Hf(NEtMe)4 adsorbed on Si(100)-(2×1), with one F on each dimer atom, coverage 0.42 per nm², intact / r2SCAN+rVV10 (remark: partly dissociated, with a bond stretched by over 18%; at best metastable, as a reacted form is lower in r2SCAN+rVV10) / shortest bond from adsorbate Hf to surface F: 2.24 Å / shortest bond from adsorbate N to surface Si: 1.85 Å / largest change in Hf-N bond length on adsorption: 0.406 Å / largest change in C-N bond length on adsorption: 0.052 Å / largest change in C-H bond length on adsorption: -0.016 Å